Computed values

Calculations on Al3PdSc3Si2 (P-62m) with GGA-PBEsol yield an electrical resistivity at 300 K of 38.5 micro-ohm cm.
With r²SCAN, we obtain for AlRhRuMo5 (Pmm2) an electrical resistivity at 300 K of 59.3 micro-ohm cm.
Calculations on TiO (P-62m) with GGA-PBEsol (remark: doubtful) yield an electrical resistivity at 300 K of 23.3 micro-ohm cm. In the lab, TiO (phase not stated) shows a resistivity of 300 μΩ cm (approximate value, composition within wide homogeneity range).
With r²SCAN, we obtain for tantalum metal (Ta) (Im-3m) ([110], [001] shear strain component = +2.25%) an electrical resistivity at 300 K of 14.5 micro-ohm cm. In experiments on unstrained Ta (Im-3m), the resistivity is 12.3 μΩ cm (298 K, electrical conductivity).
With GGA-PBEsol, we obtain for HfSc4Mg3 (P4/mmm) an electrical resistivity at 300 K of 45.0 micro-ohm cm.
Calculations on Zn2LaSrSi2 (P-3m1) with GGA-PBEsol yield an electrical resistivity at 300 K of 62.2 micro-ohm cm.
With GGA-PBEsol, we obtain for trigonal barium disilicide ((11-20) biaxial strain, ε = -1.5%) an electrical resistivity at 300 K of 26.5 micro-ohm cm.
Calculations on Cu2AgAl (P2/m) (lattice parameters set to NiAgCu2 values) with r²SCAN yield an electrical resistivity at 300 K of 4.8 micro-ohm cm.